We ran r²SCAN+U on PbCu6O8 (lead copper oxide) (space group Fm-3m) (temperature: 300, grain: 50) and found that its four-phonon contribution to the total scattering rate of heat-carrying phonons at 300 K (BTE, r2SCAN+U) is 3.9 %, its phonon mean free path at 50% cumulative lattice thermal conductivity at 300 K (BTE, r2SCAN+U) is 108.3 nm and its κL/κL,bulk for 50 nm grains at 300 K (r2SCAN+U) is 38 %. When LuTaV2O6 (lutetium tantalum vanadium oxide) (space group R3) (temperature: 300) is calculated with r²SCAN+U, the four-phonon contribution to the total scattering rate of heat-carrying phonons at 300 K (BTE, r2SCAN+U) is 3.0 % and the phonon mean free path at 50% cumulative lattice thermal conductivity at 300 K (BTE, r2SCAN+U) is 103.9 nm. When Cu2TiO4 (copper titanium oxide) (space group I4_1/amd) (temperature: 300) is calculated with r²SCAN+U, the four-phonon contribution to the total scattering rate of heat-carrying phonons at 300 K (BTE, r2SCAN+U) is 16.7 %, the phonon mean free path at 50% cumulative lattice thermal conductivity at 300 K (BTE, r2SCAN+U) is 48.2 nm and the Δκ_lat/κ_lat on full isotopic enrichment of every element (r2SCAN+U, 300 K) is 0.9 %. We ran r²SCAN+U on molybdenum(III) oxide (space group R-3c) (temperature: 300) and found that its four-phonon contribution to the total scattering rate of heat-carrying phonons at 300 K (BTE, r2SCAN+U) is 2.1 % and its phonon mean free path at 50% cumulative lattice thermal conductivity at 300 K (BTE, r2SCAN+U) is 103.7 nm. We ran r²SCAN+U on K2Mn4FeAlO12 (space group C2/m) (temperature: 300) and found that its four-phonon contribution to the total scattering rate of heat-carrying phonons at 300 K (BTE, r2SCAN+U) is 10.2 % and its phonon mean free path at 50% cumulative lattice thermal conductivity at 300 K (BTE, r2SCAN+U) is 21.0 nm. When CoCr(BO3)2 (space group R-3) (temperature: 300) is calculated with r²SCAN+U, the four-phonon contribution to the total scattering rate of heat-carrying phonons at 300 K (BTE, r2SCAN+U) is 2.2 % and the phonon mean free path at 50% cumulative lattice thermal conductivity at 300 K (BTE, r2SCAN+U) is 78.2 nm. We ran r²SCAN+U on KNiO2 (space group P-1) (temperature: 300) and found that its four-phonon contribution to the total scattering rate of heat-carrying phonons at 300 K (BTE, r2SCAN+U) is 7.0 % and its phonon mean free path at 50% cumulative lattice thermal conductivity at 300 K (BTE, r2SCAN+U) is 11.3 nm. When TaVO4 (tantalum vanadium oxide) (space group I4_1/a) (temperature: 300) is calculated with r²SCAN+U, the four-phonon contribution to the total scattering rate of heat-carrying phonons at 300 K (BTE, r2SCAN+U) is 10.3 % and the phonon mean free path at 50% cumulative lattice thermal conductivity at 300 K (BTE, r2SCAN+U) is 23.6 nm. We ran r²SCAN+U on KFePtO4 (space group P21/m) (temperature: 300) and found that its four-phonon contribution to the total scattering rate of heat-carrying phonons at 300 K (BTE, r2SCAN+U) is 9.7 % and its phonon mean free path at 50% cumulative lattice thermal conductivity at 300 K (BTE, r2SCAN+U) is 31.0 nm. We ran r²SCAN+U on 3R-cuprous aluminate (temperature: 300) and found that its four-phonon contribution to the total scattering rate of heat-carrying phonons at 300 K (BTE, r2SCAN+U) is 9.4 % and its phonon mean free path at 50% cumulative lattice thermal conductivity at 300 K (BTE, r2SCAN+U) is 75.3 nm. When Ni2Ge3O8 (space group R-3m) (temperature: 300) is calculated with r²SCAN+U, the four-phonon contribution to the total scattering rate of heat-carrying phonons at 300 K (BTE, r2SCAN+U) is 2.5 %, the phonon mean free path at 50% cumulative lattice thermal conductivity at 300 K (BTE, r2SCAN+U) is 64.8 nm and the Δκ_lat/κ_lat on full isotopic enrichment of every element (r2SCAN+U, 300 K) is 2.6 %. We ran r²SCAN+U on FeCrF6 (iron chromium fluoride) (space group R-3) (temperature: 300) and found that its four-phonon contribution to the total scattering rate of heat-carrying phonons at 300 K (BTE, r2SCAN+U) is 8.0 % and its phonon mean free path at 50% cumulative lattice thermal conductivity at 300 K (BTE, r2SCAN+U) is 24.7 nm. We ran r²SCAN+U on LiBaAlV2Si3O12 (space group P2_1) (temperature: 300) and found that its four-phonon contribution to the total scattering rate of heat-carrying phonons at 300 K (BTE, r2SCAN+U) is 15.9 % and its phonon mean free path at 50% cumulative lattice thermal conductivity at 300 K (BTE, r2SCAN+U) is 3.8 nm. When Mg3VO4 (magnesium vanadium oxide) (space group Cmmm) (temperature: 300, grain: 20) is calculated with r²SCAN+U, the four-phonon contribution to the total scattering rate of heat-carrying phonons at 300 K (BTE, r2SCAN+U) is 7.2 % and the phonon mean free path at 50% cumulative lattice thermal conductivity at 300 K (BTE, r2SCAN+U) is 53.5 nm. We ran r²SCAN+U on Mg2VO3 (magnesium vanadium oxide) (space group Immm) (temperature: 300, grain: 20) and found that its four-phonon contribution to the total scattering rate of heat-carrying phonons at 300 K (BTE, r2SCAN+U) is 6.5 % and its phonon mean free path at 50% cumulative lattice thermal conductivity at 300 K (BTE, r2SCAN+U) is 54.7 nm. We ran r²SCAN+U on BiNiO3 (space group P-1) (temperature: 300) and found that its four-phonon contribution to the total scattering rate of heat-carrying phonons at 300 K (BTE, r2SCAN+U) is 5.9 % and its phonon mean free path at 50% cumulative lattice thermal conductivity at 300 K (BTE, r2SCAN+U) is 44.9 nm. When NiGe(BO3)2 (space group R-3) (temperature: 300) is calculated with r²SCAN+U, the four-phonon contribution to the total scattering rate of heat-carrying phonons at 300 K (BTE, r2SCAN+U) is 3.2 % and the phonon mean free path at 50% cumulative lattice thermal conductivity at 300 K (BTE, r2SCAN+U) is 56.0 nm. When FeVF4 (iron vanadium fluoride) (space group Cmmm) (temperature: 300) is calculated with r²SCAN+U, the four-phonon contribution to the total scattering rate of heat-carrying phonons at 300 K (BTE, r2SCAN+U) is 14.9 % and the phonon mean free path at 50% cumulative lattice thermal conductivity at 300 K (BTE, r2SCAN+U) is 17.0 nm. When Na2VO2F (space group C2/m) (temperature: 300) is calculated with r²SCAN+U, the four-phonon contribution to the total scattering rate of heat-carrying phonons at 300 K (BTE, r2SCAN+U) is 8.3 % and the phonon mean free path at 50% cumulative lattice thermal conductivity at 300 K (BTE, r2SCAN+U) is 9.3 nm. We ran r²SCAN+U on NaFePtO4 (sodium iron platinum oxide) (space group P2/m) (temperature: 300) and found that its four-phonon contribution to the total scattering rate of heat-carrying phonons at 300 K (BTE, r2SCAN+U) is 9.4 % and its phonon mean free path at 50% cumulative lattice thermal conductivity at 300 K (BTE, r2SCAN+U) is 37.9 nm. We ran r²SCAN+U on gamma-nickel orthosilicate (temperature: 300) and found that its four-phonon contribution to the total scattering rate of heat-carrying phonons at 300 K (BTE, r2SCAN+U) is 3.0 % and its phonon mean free path at 50% cumulative lattice thermal conductivity at 300 K (BTE, r2SCAN+U) is 122.4 nm. When MgMn(BO3)2 (space group R-3) (temperature: 300) is calculated with r²SCAN+U, the four-phonon contribution to the total scattering rate of heat-carrying phonons at 300 K (BTE, r2SCAN+U) is 4.0 % and the phonon mean free path at 50% cumulative lattice thermal conductivity at 300 K (BTE, r2SCAN+U) is 42.0 nm. When FeV2O6 (iron vanadium oxide) (space group C2/c) (temperature: 300) is calculated with r²SCAN+U, the four-phonon contribution to the total scattering rate of heat-carrying phonons at 300 K (BTE, r2SCAN+U) is 32.9 % and the phonon mean free path at 50% cumulative lattice thermal conductivity at 300 K (BTE, r2SCAN+U) is 7.3 nm. We ran r²SCAN+U on ZnMo2F8 (zinc molybdenum fluoride) (space group P-1) (temperature: 300) and found that its four-phonon contribution to the total scattering rate of heat-carrying phonons at 300 K (BTE, r2SCAN+U) is 17.4 % and its phonon mean free path at 50% cumulative lattice thermal conductivity at 300 K (BTE, r2SCAN+U) is 17.9 nm. When MnV3Cl8 (space group P-3m1) (temperature: 300) is calculated with r²SCAN+U+rVV10, the four-phonon contribution to the total scattering rate of heat-carrying phonons at 300 K (BTE, r2SCAN+U) is 9.0 % and the phonon mean free path at 50% cumulative lattice thermal conductivity at 300 K (BTE, r2SCAN+U) is 31.3 nm. We ran r²SCAN+U on Na2BiNi2V3O12 (space group I4_1/acd) (temperature: 300) and found that its four-phonon contribution to the total scattering rate of heat-carrying phonons at 300 K (BTE, r2SCAN+U) is 16.0 % and its phonon mean free path at 50% cumulative lattice thermal conductivity at 300 K (BTE, r2SCAN+U) is 7.9 nm. We ran r²SCAN+U on 2H delafossite cuprous chromite (temperature: 300, grain: 100) and found that its four-phonon contribution to the total scattering rate of heat-carrying phonons at 300 K (BTE, r2SCAN+U) is 12.8 % and its phonon mean free path at 50% cumulative lattice thermal conductivity at 300 K (BTE, r2SCAN+U) is 121.8 nm. When Sr6Ni5O15 (strontium nickel oxide) (space group R32) (temperature: 300) is calculated with r²SCAN+U, the four-phonon contribution to the total scattering rate of heat-carrying phonons at 300 K (BTE, r2SCAN+U) is 9.9 % and the phonon mean free path at 50% cumulative lattice thermal conductivity at 300 K (BTE, r2SCAN+U) is 23.6 nm. We ran r²SCAN+U on layered LiCrO2 (space group R-3m) (temperature: 300, grain: 20) and found that its four-phonon contribution to the total scattering rate of heat-carrying phonons at 300 K (BTE, r2SCAN+U) is 21.2 % and its phonon mean free path at 50% cumulative lattice thermal conductivity at 300 K (BTE, r2SCAN+U) is 17.2 nm. When CoAl(BO3)2 (space group P2/c) is calculated with r²SCAN+U, the four-phonon contribution to the total scattering rate of heat-carrying phonons at 300 K (BTE, r2SCAN+U) is 1.8 %. When MgVO2 (magnesium vanadium oxide) (space group R-3m) (temperature: 300) is calculated with r²SCAN+U, the four-phonon contribution to the total scattering rate of heat-carrying phonons at 300 K (BTE, r2SCAN+U) is 15.4 %, the phonon mean free path at 50% cumulative lattice thermal conductivity at 300 K (BTE, r2SCAN+U) is 35.4 nm and the Δκ_lat/κ_lat on full isotopic enrichment of every element (r2SCAN+U, 300 K) is 5.9 %. When Hf2MoO6 (hafnium molybdenum oxide) (space group Pbcn) (temperature: 300) is calculated with r²SCAN+U, the four-phonon contribution to the total scattering rate of heat-carrying phonons at 300 K (BTE, r2SCAN+U) is 2.8 % and the phonon mean free path at 50% cumulative lattice thermal conductivity at 300 K (BTE, r2SCAN+U) is 73.9 nm.